First-principles data

Ag4CdSi2Te7 (space group C2), temperature: 300
functional: r2SCAN
κph ∥ c (300 K, BTE, r2SCAN): 0.61 W/(m K)

Cs3RbS3Te3 (space group P1)
functional: a fit to the RPA's screening (on r2SCAN's bands)
range-separation parameter μ: 1.13 Å⁻¹

Ca8CdMgNiPt (space group Imm2)
functional: r2SCAN
net magnetic moment μ: 0.00 μB per atom

AgCu4CdSn2Te4Se4 (space group P-42m)
functional: PBEsol
rigidity modulus: 17 GPa
E: 48 GPa

Ag3AuIn2Ga2Te8 (space group P2)
functional: r2SCAN+rVV10
V/N: 31.6 A^3/atom

As10Os4P2Th (space group C2/m), temperature: 300
functional: r2SCAN
κph ∥ c (300 K, BTE, r2SCAN): 5.31 W/(m K)

IOSc (space group P2_1/c)
functional: r2SCAN+rVV10
mass per unit volume: 4.60 g/cm³
crystal binding energy relative to isolated atoms: 5.67 eV per atom

Au3Pt (space group R-3m)
functional: r2SCAN
rigidity modulus: 32 GPa
E: 90 GPa